First-principles data

bare Mo(110) vs. a-SiO$_2$ (4.1 OH/nm²), initial uptake of Mo(CO)6 after the inhibitor 1-octanethiol (100 Pa; a full layer wherever it stays), precursor gas at 10 Pa; transition-state theory on optB88-vdW//r²SCAN+rVV10 (no better than guessing on published processes) (remark: r2SCAN+rVV10 missed its lab check on sticking probabilities; first steps on ideal surfaces, not a film's selectivity; one patch of a glass that a learned potential made; the slab has a lower form; this approach missed its lab check on selectivity; uptake on Mo(110) is rough); log10[uptake rate on Mo(110) / uptake rate on SiO$_2$] at 150 °C: -41.5; log10[uptake rate on Mo(110) / uptake rate on SiO$_2$] at 250 °C: -34.2; log10[uptake rate on Mo(110) / uptake rate on SiO$_2$] at 350 °C: -29.2